We ran HSE06 on r2SCAN geometries on a Zn atom (bonded to 5 O at 1.90 to 2.23 Å) in amorphous In-Ga-Zn oxide (In:Ga:Zn = 2:1:2) (defect-free, quenched sample 6) (remark: such values missed their lab check; a learned potential made the glass) and found that its nuclear quadrupole coupling constant C_Q of ⁶⁷Zn is 26.2 MHz.
When Ga–O bond cleavage in GaF2(H2O)-OGa(OH)2(H2O) (a cluster model of Ga2O3) by H3PO4 in aqueous solution (with 3 more explicit water molecules and 1 mol dm⁻³ etchant, entering group attaches to the metal first, not the most favourable route found) is calculated with ωB97M-V/C-PCM//B3LYP-D4 (remark: this method missed its lab check; the metal has fewer neighbors than in many solids, so may react far more easily than its film; the metal may hold too few waters; ωB97M-V's barriers on metals are below measured ones; forms with a further bridge, which can be much lower, were left out), the Gibbs free energy barrier at 25 °C (largest rise from the reactants or any preceding minimum) is 51.6 kJ/mol.
When the reaction N-Zr(NEtMe)3* + N2H4 → N-Zr(NEtMe)2(NHNH2)* + HNEtMe (co-reactant's ligand exchange; following N-H* + Zr(NEtMe)4 → N-Zr(NEtMe)3* + HNEtMe; the grafted Zr is bonded to one NH and one NH2 of the surface) on β-Si3N4(0001) with respective NH2 and NH surface densities of 6.0 and 6.0 nm⁻² (lateral cell size 1.50 nm²) is calculated with RPBE//r2SCAN+rVV10 (remark: not checked against measurements; includes a rearrangement of the surface), the reactant Ead (negative for exothermic adsorption) is -0.12 eV.
We ran DFT (r2SCAN) on a Zn atom (neighbours O at 1.88, 1.90 and 1.93 Å; nearest metal Zn at 2.84 Å; 2.27 Å from the defect) at an O vacancy (charge +2; the missing O was bonded to 1 Ga and 2 Zn; nearest metals Zn at 2.3 Å, Zn at 2.4 Å, Zn at 2.9 Å, Ga at 3.0 Å and Ga at 3.1 Å) in amorphous In-Ga-Zn oxide (In:Ga:Zn = 1:3:6) (remark: such values missed their lab check; a learned potential made the glass; includes a lasting rearrangement of the glass) and found that its nuclear quadrupole coupling constant C_Q of ⁶⁷Zn is 47.4 MHz and its asymmetry parameter η of the electric field gradient tensor is 0.37.
When a surface Ag atom (bonded to 9 Ag, and to Cl and Mo of the adsorbate; level with the adsorbate-free surface's top heavy atom) beside the adsorbed product of the step MoCl5 → MoCl4* + Cl* on adsorbate-free Ag(111) (0.87 nm⁻² coverage) is calculated with r2SCAN+rVV10 (remark: may be in another magnetic state; the product may have lower forms), the lower end of the Ag–Ag bond-length range is 2.85 Å, the d_max(Ag–Ag) is 2.92 Å, the Ag–Cl(ads) bond length is 2.66 Å and the Ag–Mo(ads) bond length is 3.28 Å.
We ran DFT (r2SCAN) on substitutional bismuth complexed with a chlorine interstitial (Bi_Si–Cl_i) in Si (total magnetization (μB): 1 for q = +1, 0 for q = 0) (remark: it has rearranged away from the named sites; one charge is never the lowest (negative U); the pair isn't bound at some charges) and found that its ΔQ (+1/0) is 3.87 amu^½ Å and its max. atomic displacement, +1/0 is 0.42 Å.
When a wurtzite AlN(0001) capacitor with short-circuited Pt(111) electrodes (8 cation planes thick, fcc Pt strained to fit the film, abrupt single-domain model, with 1 N removed and 1 O added for each outermost cation at its top interface, polarized toward the top interface) is calculated with LDA on r2SCAN+rVV10 geometries (remark: not checked against measurements; an electrode reconstructed; an electrode reconstructed in the reference capacitor), the change in electron barrier height at the top interface relative to the stoichiometric interface is -2.46 eV.
When polar orthorhombic (Pca21) ZrO2 with Ba on 3.12% of the cation sites and Mo on 3.12% of the cation sites (stress-free, one quasi-random Zr30BaMoO64 cell) is calculated with DFT (LDA) (remark: not checked against measurements; uncertain, as one strain is very soft), the bulk modulus (Voigt–Reuss–Hill average) is 201 GPa and the shear modulus (Voigt–Reuss–Hill average) is 99 GPa.
When the TaN/o-Hf0.5Zr0.5O2/TaN stack in short circuit ((001)-oriented Pca2_1 film, Ta-terminated (111) electrodes) (8 cation planes thick, ordered alloy, rock-salt TaN strained to fit the film, abrupt single-domain model, polarization counted from cubic fluorite, with 1/2 F added for each outermost cation at its top interface, polarized away from the top interface, planes counted from the interface that the polarization points away from) is calculated with r2SCAN+rVV10 (remark: not checked against measurements; an electrode reconstructed), the electronic density of states D(EF) in cation layer 1 is 0.035 per eV per cation, the electronic density of states D(EF) in cation layer 2 is 0.0014 per eV per cation, the electronic density of states D(EF) in cation layer 3 is 0.00011 per eV per cation, the electronic density of states D(EF) in cation layer 4 is 1.3e-05 per eV per cation, the electronic density of states D(EF) in cation layer 5 is 4.4e-05 per eV per cation and the electronic density of states D(EF) in cation layer 6 is 0.00064 per eV per cation.
When the reaction CH3CC* → CH2CC* + H* on Si/Ti-terminated Ti5Si3(0001) is calculated with harmonic transition-state theory on RPBE//rev-vdW-DF2 (remark: the program warned about an electronic state), the log10(k1/s⁻¹), forward step, T = 200 °C is -3.2, the log10(k1/s⁻¹), forward step, T = 300 °C is -0.5, the log10(k1/s⁻¹), forward step, T = 400 °C is 1.5 and the lg(k_rev/s⁻¹) at 300 °C, site-normalised, unit coverages is -0.5.
When V on Al's site at the threading edge (a-type) dislocation in AlN (P63mc) (Burgers vector 1/3⟨11-20⟩, line along [0001], glide plane (1-100), core structure: 4 ring, one defect per 10.0 Å of line) is calculated with DFT (r2SCAN) (remark: this method missed its lab check in Si; the clean core has a lower form, which was corrected for), the defect–dislocation binding energy for q = 0, positive for attraction is 1.44 eV, the defect–dislocation binding energy for q = +2, positive for attraction is 1.18 eV, the defect–dislocation binding energy for q = +1, positive for attraction is 1.14 eV and the defect–dislocation binding energy for q = -1, positive for attraction is 2.70 eV.
When an O atom (bonded to 1 In and 2 Ga; 3.43 Å from the defect) at an O vacancy with one H 4.3 Å away (charge -1; as H on metal; the missing O was bonded to 1 In and 2 Ga; the metals nearest to the vacant site are Ga at 1.6 Å, Ga at 1.7 Å, In at 1.8 Å, Ga at 2.7 Å and Ga at 4.2 Å) in a-InGaO (In:Ga = 1:1) is calculated with DFT (r2SCAN) (remark: not checked against measurements; a learned potential made the glass; metals trap two of the electrons, and in HSE06 such forms are almost never as stable as charge +1; without the cell's charged background, about 0.2 eV higher per unit of positive charge; with the core hole its sign may differ), the O 1s binding energy shift without final-state effects, relative to the O average in the defect-free film is 0.04 eV and the O 1s binding energy shift in the initial-state approximation, relative to the same atom without the defect is -0.26 eV.
When a substitutional palladium impurity at the gallium site (Pd_Ga) in monoclinic Ga2O3 (charge -1, spin 1, on the Ga site with 6 O at a mean 2.00 Å, about Cs symmetry, nucleus: Ga with 4 O at 1.84 Å, 3.29 Å from the atom with the most spin) is calculated with PBEsol on HSE06 geometries (remark: the isotropic part lacks core polarization), the isotropic hyperfine parameter a(⁶⁹Ga) is -6.08 MHz and the Ga-69 dipolar hyperfine constant A_dip (A∥ = A_iso + 2A_dip) is -0.41 MHz.
When an isolated slab with 8 metal-atom layers built from bulk antipolar Pbca Hf0.5Zr0.5O2 in the (201) orientation (indexing cell: 10.0 × 5.2 × 5.1 Å, cation order: alternating Hf/Zr planes, H2O coverage: 6 per 75 Å² cell on each face) is calculated with r2SCAN+rVV10 (remark: the same calculation in HSE06 missed its lab check; some molecules are loosely bound and turn easily; sensitive to the arrangement of H; the k-mesh can miss a band edge), the ionization energy from the bulk VBM at the surface with the higher vacuum level is 7.00 eV and the E_vac − E_VBM(bulk) on the side with the lower vacuum level is 6.77 eV.
When the etch step *GaF + F2(g) → *GaF-F + F (on 1 As), where F is shared with Ga (F2 splitting its F-F bond; once the site has reacted with 1 F2) on bare GaAs(110) (1.35 nm² cell) is calculated with rev-vdW-DF2//r2SCAN+rVV10 (remark: not checked against measurements; a barrierless path may exist; a higher saddle may lie on the way; a lower path may exist; the molecule first splits at other atoms; the saddle covers only a later part of the step; the saddle covers only part of the step), the Ea (reverse) is 0.03 eV.
When Pt on Al's site in α-Al2O3 (R-3c) (charge -2, spin 1/2, about C1 symmetry, nucleus: Al with 6 O at 1.86 to 1.97 Å, 4.59 Å from the atom with the most spin) is calculated with r2SCAN on HSE06 geometries (remark: this charge is never the stable one), the quadrupole coupling constant CQ(²⁷Al) is 1.63 MHz and the Voronoi spin population of the atom is 0.002 electrons.